{"compound": "Ga3SiCN3", "space_group": "#6", "method": "r2SCAN", "formation energy [eV per atom]": -0.6}
{"compound": "Ho2PSe", "space_group": "#59", "method": "r2SCAN", "formation energy [eV per atom]": -2.0}
{"compound": "Ti8N8H", "space_group": "#216", "system": "without spin polarization", "method": "r2SCAN", "formation energy [eV per atom]": -1.7}
{"compound": "Ti8Al4CN3", "space_group": "#164", "method": "r2SCAN", "formation energy [eV per atom]": -1.2}